{"formula": "Sc2SbTe", "sg": "P4/mmm", "xc": "r2SCAN+SOC", "density of electronic states g(E) within roughly 0.2 eV on either side of the Fermi level [states/eV per atom]": 0.498, "mean magnitude of the group velocity on the Fermi surface [10⁵ m/s]": 5.351}
{"formula": "LaScGa2", "sg": "Fm-3m", "case": "(110) surface, 7.5 Å film", "xc": "hybrid DFT (HSE06)", "density of electronic states g(E) within roughly 0.2 eV on either side of the Fermi level [states/eV per atom]": 0.894}